Ag2Sr8Si in Cm by r²SCAN => states at Fermi level 0.52 per eV per atom, unenhanced Sommerfeld coefficient 13.5 mJ/(mol K²)
Ni14TaSi in P4/mmm by r²SCAN => states at Fermi level 0.81 per eV per atom, unenhanced Sommerfeld coefficient 30.7 mJ/(mol K²)
PtCuNaO4 in C2/m by r2SCAN+U => states at Fermi level 0.23 per eV per atom, unenhanced Sommerfeld coefficient 3.85 mJ/(mol K²), states at Fermi level with spin-orbit coupling 0.25 per eV per atom
Pd2RhBa8 in C2/m by r2SCAN+rVV10 => states at Fermi level 0.55 per eV per atom, unenhanced Sommerfeld coefficient 14.3 mJ/(mol K²)
La3CuO in Cmcm by r²SCAN => states at Fermi level 0.64 per eV per atom, unenhanced Sommerfeld coefficient 7.50 mJ/(mol K²)
Cu2Ba2Si in R-3m by r2SCAN+rVV10 => states at Fermi level 0.29 per eV per atom, unenhanced Sommerfeld coefficient 3.45 mJ/(mol K²)
In2La6N in Fm-3m by r²SCAN => states at Fermi level 0.45 per eV per atom, unenhanced Sommerfeld coefficient 9.63 mJ/(mol K²)
SnCa4P in P4/mmm by r²SCAN => states at Fermi level 0.19 per eV per atom, unenhanced Sommerfeld coefficient 2.76 mJ/(mol K²)